Simulation summary

gas-phase silylation reaction SiHCl3 + Si2H6 → SiH3SiHCl2 + SiH3Cl / ωB97X-D3(BJ) / Si–Cl bond distance (reacting bond, first reactant): 2.03 Å / Si-Cl Mayer BO (reacting bond, reactant 1): 1.22 / Hirshfeld charge q_Si in reactant 1: 0.35 e / reacting Si–Si bond distance in reactant 2: 2.33 Å / bond order (Mayer) of the second reactant's Si-Si bond involved in the reaction: 0.95 / q(Si) (Hirshfeld, reacting atom of reactant 2): 0.2 e
a-InGaZnO4 (cooling rate 270 K/ps), O atom (bonded to 1 Ga and 3 Zn; 3.93 Å from the defect) at interstitial H (charge +1; as a hydroxyl; nearest metals Ga at 2.3 Å, Zn at 2.5 Å, Zn at 2.7 Å, In at 2.8 Å and In at 3.5 Å) / LAK on r²SCAN geometries (remark: such values missed their lab check; a learned potential made the glass; includes a lasting rearrangement of the glass) / oxygen-17 quadrupolar coupling C_Q: -2.74 MHz
Ru_Al in Al3Ta(110) (Al-terminated, top-plane site) / rev-vdW-DF2 (remark: this method missed its lab check on pure metals) / substitution energy E_sub (Ru on the Al site, elemental solid reference states): 1.06 eV / segregation energy relative to the equivalent site 5.3 Å below the surface (negative if this site is favored): 0.32 eV
bare RuAl(110) surface, surface Al atom (bonded to 6 Ru and 4 Al, and to Al of the adsorbate; 0.1 Å below the adsorbate-free surface's top heavy atom) beside intact adsorbed AlMeCl2, adsorption density 1.00 nm⁻² / r²SCAN ΔSCF on r²SCAN+rVV10 geometries (remark: its lab check passed, but had no case like this; at best metastable, as a reacted form is lower) / binding energy offset of the aluminum 2p3/2 photoemission peak from the substrate's own peak: 0.12 eV / initial-state contribution to the Al 2p3/2 core-level shift relative to the substrate peak: 0.29 eV / core-hole screening contribution to the Al 2p3/2 BE shift relative to the substrate signal: -0.17 eV
monoclinic HfO2(001) sandwiched between Ti3AlC(001) electrodes, Al atom (bonded to 1 O at 1.90 Å and 7 Ti at 2.73 to 3.10 Å; in the electrode's outer plane) in a stack / r²SCAN ΔSCF (remark: atoms' shifts narrowly missed their lab check; one small model of the interface; the stack's own moments are left out) / Al 2p BE (vs. E_F, calibrated to one measured line): 72.80 eV
monoclinic (P21/c) Hf0.5Zr0.5O2 with La on 12.5% and Ge on 6.25% of cation sites and compensating vacancies on 3.12% of O sites, stress-free, Hf13Zr13La4Ge2O62 SQS supercell, one configuration / DFT (PBEsol) / average clamped static dielectric constant: 21.2 / lowest principal low-frequency permittivity at constant strain, electronic plus ionic: 17.9 / middle principal static relative permittivity at fixed strain: 22.4 / highest principal static k value at fixed strain: 23.2
ordered Hf0.5Zr0.5O2 [Cmmm], tungsten-for-zirconium substitution / HSE06 hybrid DFT / nearest-neighbour distance d_NN of W (neighbour: O), charge +2: 1.91 Å / distance of the W atom from the lattice site, charge +2: 0.01 Å / nearest-neighbour distance d_NN of W (neighbour: O), charge +1: 1.93 Å / distance of the W atom from the lattice site, charge +1: 0.00 Å / nearest-neighbour distance d_NN of W (neighbour: O), charge 0: 2.03 Å / distance of the W atom from the lattice site, charge 0: 0.00 Å
FeSi-type RuSi [P213], interstitial Fe / r²SCAN with HSE06 band edges (remark: an unsure finite-size correction; a lower state may be missing; spin-orbit coupling matters here, and is left out; less sure for a partly filled d or f shell; a charge may not be stable; this method missed its lab check) / (+2/+1) double donor level above the valence band: 0.32 eV / (+2/+1) double donor level below the conduction band: 0.43 eV / (+1/0) donor level above the valence band: 0.35 eV / (+1/0) donor level below the conduction band: 0.39 eV / (0/-1) acceptor level above the valence band: 0.56 eV / (0/-1) acceptor level below the conduction band: 0.18 eV
non-defect In-O bond near the interface of a-InGaZnO4 covered by a-Al2O3, 3.3 Å into the amorphous InGaZnO4 from interface 2, total charge 0, reaction: In-O + H2 → In-H + H-O / HISS + transition-state theory with a kT/h prefactor (remark: one path at one site in one model; may include a change elsewhere in the stack; not checked against measurements) / order of magnitude, log10(k/s⁻¹), of the forward rate with zero-point vibrational energy correction at 125 °C: -0.8 / order of magnitude, log10(k/s⁻¹), of the forward rate with zero-point vibrational energy correction at 400 °C: 5.0
the gas-phase dissociation SiHMe(OEt) → SiHMe + OEt / PBE0-D3(BJ)//ωB97X-D3(BJ) (remark: not checked against measurements; a structure keeps a stray imaginary mode) / ΔE_diss(0 K): 3.74 eV
NH2/NH-terminated amorphous Si3N4 (4.3 NH2/nm², 4.3 NH/nm²), reaction [C11H19O2]* + HfCp(NMe2)3 → NMe2* + [C11H19O2]Hf(C5H5)(NMe2)2 (HfCp(NMe2)3 = (cyclopentadienyl)tris(dimethylamido)hafnium) at a full inhibitor layer of 2,2,6,6-tetramethyl-3,5-heptanedione (enol) (bound by Hthd + NH2* → C11H19O2* + NH3; 1.7 per nm²), 10 Pa gas pressure, 1.16 nm² cell / transition-state theory on optB88-vdW//r²SCAN+rVV10 (remark: not checked against measurements; from a constrained structure, not a true saddle; its edge-sharing tetrahedra may be unusually reactive; one patch of a glass that a learned potential made; the slab has a lower form; with estimated vibrations) / lg(k/s⁻¹) for the reaction starting from the adsorbed state, 250 °C: -62.9
loss of one H atom from adsorbed CH3C to the surface, forming CH2C* and H*, on Al-terminated Al3Ti(110) / rev-vdW-DF2 (remark: not checked against measurements) / ΔE_r (each adsorbed species calculated separately): 0.25 eV
SiICH2CHCH2/NiSi(111) with mixed Ni/Si termination / optB88-vdW//rev-vdW-DF2 (remark: the same calculation in rev-vdW-DF2 missed its lab check; the surface itself rearranges) / formation energy relative to CH4(g), SiH4(g), HI(g) and H2(g): -0.04 eV
o-hafnium oxide [Pca2_1], boron-for-hafnium substitution / DD-RSH-CAM (remark: a charge may not be stable; the carriers may be the host's own; this method missed its lab check) / (+3/+2) triple donor level above the valence band: 1.43 eV / (+3/+2) triple donor level below the conduction band: 5.68 eV / (+2/+1) double donor level above the valence band: 1.56 eV / (+2/+1) double donor level below the conduction band: 5.55 eV
amorphous phase of In-Ga-Zn-O with 2:3:1 cation stoichiometry, Zn atom (bonded to 4 O; 2.24 Å from the defect) at an O vacancy holding one H (charge +1; as H on metal; the missing O was bonded to 1 In, 2 Ga and 1 Zn; nearest metals Ga at 2.0 Å, Ga at 2.2 Å, Zn at 2.2 Å, In at 2.6 Å and Ga at 2.9 Å) / LAK on r²SCAN geometries (remark: such values missed their lab check; a learned potential made the glass; includes a lasting rearrangement of the glass) / C_Q (e²qQ/h) of ⁶⁷Zn: -29.0 MHz
CH2C* on Mo(321) / r²SCAN+rVV10//rev-vdW-DF2 (remark: the same calculation in rev-vdW-DF2 missed its lab check) / E_form using CH4 gas and H2 gas as references: 1.17 eV
gas-phase electron–ReO3Cl collision process yielding the ReO2Cl⁺ fragment ion, a neutral O atom and 2 free electrons / ωB97M-V//ωB97X-D3(BJ) (remark: not checked against measurements) / thermochemical onset at 0 K: 15.60 eV
gas-phase ion-pair formation e⁻ + GaMe2(NC4H8) → GaMe2⁻ + NC4H8⁺ (rearranged) + e⁻, ligand: pyrrolidino / PBE0-D3(BJ)//ωB97X-D3(BJ) (remark: not checked against measurements) / thermochemical onset at 0 K: 7.62 eV
NF2/α-cristobalite SiO2(101), single-silanol density 4.9 nm⁻², molecularly adsorbed at 0.61 per nm² / r²SCAN+rVV10 (remark: at best metastable, as a reacted form is lower in r2SCAN+rVV10) / Bader net charge on the adsorbed molecule or its fragments: -0.01 e / vacuum energy level shift on adsorption: -0.06 eV / adsorbate spin magnetic moment from Hirshfeld partitioning (absolute value): 0.99 μB
isolated neutral Ne–Fe diatomic system, lowest state found, E(AB) − E(A) − E(B) / scalar-relativistic ωB97M-V (remark: not checked against measurements) / interaction energy ΔE_int at 2.8 Å: 0.096 eV
amorphous-phase Ga2O3, O atom (bonded to 3 Ga; 2.96 Å from the defect) (the higher in coupling of 2 such) at an O vacancy (charge 0; the missing O was bonded to 3 Ga; nearest metals Ga at 1.2 Å, Ga at 1.9 Å, Ga at 2.5 Å, Ga at 3.3 Å and Ga at 3.4 Å) / r2SCAN meta-GGA (remark: such values missed their lab check; a learned potential made the glass; includes a lasting rearrangement of the glass) / oxygen-17 quadrupolar coupling C_Q: 5.40 MHz / asymmetry parameter of the nuclear quadrupole interaction: 0.50
Cu(111) (clean surface), inhibitor layer of acetone (bound by acetone → C3H5O* + ½ H2), grafting density 0.7 molecules/nm², 1.48 nm² simulation cell / r²SCAN+rVV10 / mean C–Cu bond distance between adsorbate and surface: 2.25 Å / mean O–Cu bond distance between adsorbate and surface: 2.09 Å / mean Bader charge of the largest adsorbed fragment of a molecule: -0.54 e / change in the cell's dipole moment from the uninhibited surface (positive if its positive end points outward): 0.42 e Å
gaseous SeOCl, name: chlorooxoselenium / ωB97M-V//ωB97X-D3(BJ) (remark: a ground state's spin is unsure) / energy change of the anion on relaxation from the neutral geometry: -0.28 eV
W(110) (clean surface), reaction Ti(NMe2)4 → Ti(NMe2)3* + NMe2* (Ti(NMe2)4 = tetrakis(dimethylamido)titanium), 10 Pa gas pressure, 1.13 nm² cell / transition-state theory on r²SCAN+rVV10 (remark: this method missed its lab check on sticking probabilities; with estimated vibrations) / log10 A (s⁻¹), reaction from the adsorbed state, 250 °C: 13.3 / lg(k/s⁻¹) for the reaction starting from the adsorbed state, 250 °C: 7.8